Simulation summary

| formula | space group | system | theory | remark | result |
|---|---|---|---|---|---|
| trigonal Pb6S3Se2Te | P3m1 | - | DFT (PBEsol) | - | hole effective mass (harmonic mean over directions) 0.402 m_0; C11 49.38 GPa; C12 52.12 GPa; C13 15.00 GPa; C33 102.8 GPa |
| tetragonal dizirconium silicide (Zr2Si) | I4/mcm | biaxially strained by +1.6% in the (001) plane | HSE06 hybrid DFT | without LO-TO splitting | highest-frequency Γ mode without LO–TO splitting 325 1/cm |
| BeHg6Te7 | R3m | - | r2SCAN meta-GGA | - | mass density 7.417 g cm⁻³; average nearest-neighbor distance 2.754 Å; a 4.560 Å; c 78.55 Å; average of the 4 shortest interatomic distances from the Be site 2.637 Å |
| tetragonal Ni2Lu3O6 | I4/mmm | - | vdW-DF-cx | - | density of electronic states g(E) within roughly 0.4 eV on either side of the Fermi level 0.257 states/eV per atom |
| orthorhombic Al3RhCo2 | Cmmm | cell parameters taken from Ru2RhAl3 | r2SCAN meta-GGA | - | density of electronic states g(E) within roughly 0.2 eV on either side of the Fermi level 0.463 states/eV per atom |
| MgK2ZnH6 | Fm-3m | - | DFT (PBEsol) | doubtful: the gap is so narrow that the bands may be inverted | electron effective mass m* 0.28 m_0 |
| orthorhombic CdCaSrAsP | Cmc21 | - | r2SCAN meta-GGA | - | ΔH_f -1.14 eV/atom |
| tetragonal AuNaK2O | P4/mmm | - | DFT (PBEsol) | - | lowest ω_opt(Γ) (< 0 if imaginary) 23.98 1/cm |